V5Ge3(110) surface in I4/mcm, outermost layer half a layer of Ge, subsurface 2 V; DFT (r2SCAN); Δz of surface Ge (positive away from the slab center) -0.04 Å
La2MgO4 in Cmce, (111) surface, ending in O over La, La, O and O; DFT (r2SCAN); Δz of surface O (positive away from the slab center) 0.13 Å
Ba4YPt3O12(010) surface in C2/m, outermost layer 2 O, subsurface 2 O and Ba4YPt3O4; DFT (r2SCAN); Δz of surface O (positive away from the slab center) -0.21 Å
La3Mn2Sb3O14(11-20) surface in R-3m, outermost layer half a layer of La2Sb2, subsurface 2 O; r2SCAN+U; Δz of surface La (positive away from the slab center) -0.19 Å; Δz of surface Sb (positive away from the slab center) -0.20 Å
Nd(ClO4)3(11-20) surface in P63/m, outermost layer O, subsurface 2 O, half a layer of Cl2O2, 2 O, Cl, 2 O and Cl; DFT (r2SCAN); Δz of surface O (positive away from the slab center) -0.06 Å
C40 TaSi2 in P6422, (0001) surface, ending in TaSi2 over TaSi2; DFT (r2SCAN); Δz of surface Ta (positive away from the slab center) -0.08 Å; Δz of surface Si (positive away from the slab center) 0.10 Å
CaZn5 in P6/mmm, (10-10) surface, ending in half a plane of CaZn over Zn; DFT (r2SCAN); Δz of surface Zn (positive away from the slab center) -0.14 Å; Δz of surface Ca (positive away from the slab center) -0.18 Å
Bi2NiMnO6 in P21/c, (001) surface, ending in BiO over O; r2SCAN+U; Δz of surface O (positive away from the slab center) -0.08 Å; Δz of surface Bi (positive away from the slab center) -0.19 Å
Ba2IrPtIn4(010) surface in Amm2, outermost layer Ba2IrPtIn4, subsurface Ba2IrPtIn4; DFT (r2SCAN); Δz of surface Ir (positive away from the slab center) -0.32 Å; Δz of surface Pt (positive away from the slab center) -0.26 Å
Ca4ZrN4(133) surface in P-1, outermost layer Ca4ZrN4, subsurface Ca4ZrN4; DFT (r2SCAN); Δz of surface Zr (positive away from the slab center) -0.13 Å
Ag2Pd(SO4)2(010) surface in P-1, outermost layer O, subsurface AgSO; DFT (r2SCAN); Δz of surface O (positive away from the slab center) 0.08 Å
barite-type BaSeO4(210) surface, outermost layer O, subsurface O and 2 O; DFT (r2SCAN); Δz of surface O (positive away from the slab center) 0.14 Å
Ho5Mg24(100) surface in I-43m, outermost layer 2 Mg, subsurface 2 Ho; DFT (r2SCAN); Δz of surface Mg (positive away from the slab center) 0.03 Å
Ce3Tl5(110) surface in Cmcm, outermost layer half a layer of Tl, subsurface Ce; DFT (r2SCAN); Δz of surface Tl (positive away from the slab center) -0.24 Å
RbY3F10(110) surface in Fm-3m, outermost layer F (out of 5 F), subsurface 2 F, 2 Y, 4 F (out of 5 F) and Rb2Y2F6; DFT (r2SCAN); Δz of surface F (positive away from the slab center) 0.04 Å
kotulskite (PdTe) in P63/mmc, (10-10) surface, ending in Te over 2 Pd; DFT (r2SCAN); Δz of surface Te (positive away from the slab center) -0.11 Å
Ca4GaNbO8(10-1) surface in P21/c, outermost layer Ca, subsurface O; DFT (r2SCAN); Δz of surface Ca (positive away from the slab center) -0.33 Å
Na2CuAs in Cmcm, (100) surface, ending in Na over CuAs; DFT (r2SCAN); Δz of surface Na (positive away from the slab center) -0.15 Å
A15 V3As(211) surface, outermost layer V, subsurface VAs; DFT (r2SCAN); Δz of surface V (positive away from the slab center) -0.23 Å
Ca2ZnN2(001) surface in I4/mmm, outermost layer Ca, subsurface N; DFT (r2SCAN); Δz of surface Ca (positive away from the slab center) 0.00 Å
chalcopyrite CuGaSe2(110) surface, outermost layer CuGaSe2, subsurface CuGaSe2; DFT (r2SCAN); Δz of surface Cu (positive away from the slab center) -0.55 Å; Δz of surface Ga (positive away from the slab center) -0.58 Å
NbS2Cl2(001) surface in C2/m, outermost layer S, subsurface 2 Cl, S and 2 Nb; r2SCAN+rVV10; Δz of surface S (positive away from the slab center) 0.02 Å
wurtzite-stannite Cu2HgGeS4(110) surface in Pmn21, outermost layer HgS, subsurface CuS; DFT (r2SCAN); Δz of surface Hg (positive away from the slab center) -0.47 Å; Δz of surface S (positive away from the slab center) 0.04 Å
chalcopyrite BeSiAs2 in I-42d, (001) surface, ending in half a plane of As over BeSi; DFT (r2SCAN); Δz of surface As (positive away from the slab center) 0.06 Å
Er2Fe2Si2C(001) surface in C2/m, outermost layer Si, subsurface Fe; DFT (r2SCAN); Δz of surface Si (positive away from the slab center) 0.04 Å
Zn5SeS4(001) surface in I-4m2, outermost layer half a layer of Zn, subsurface S, Zn, S, Zn and Se; DFT (r2SCAN); Δz of surface Zn (positive away from the slab center) -1.06 Å
BaYCuS3(011) surface in Cmcm, outermost layer Cu, subsurface S; DFT (r2SCAN); Δz of surface Cu (positive away from the slab center) -0.37 Å
TiCuGe2(112) surface in P4/nmm, outermost layer Ge, subsurface Ti2Cu2Ge2; DFT (r2SCAN); Δz of surface Ge (positive away from the slab center) 0.07 Å
GdRhSi(100) surface in Pnma, outermost layer half a layer of Gd, subsurface half a layer of Gd and Rh; DFT (r2SCAN); Δz of surface Gd (positive away from the slab center) -0.26 Å
HoWB4(100) surface in Pbam, outermost layer B (out of HoWB), subsurface B, HoW (out of HoWB) and B; DFT (r2SCAN); Δz of surface B (positive away from the slab center) -0.25 Å
monoclinic PrAl3(BO3)4(11-1) surface, outermost layer O, subsurface 2 O; DFT (r2SCAN); Δz of surface O (positive away from the slab center) -0.03 Å
α-cristobalite GeO2 in P41212, (101) surface, ending in O over O and Ge; DFT (r2SCAN); Δz of surface O (positive away from the slab center) -0.98 Å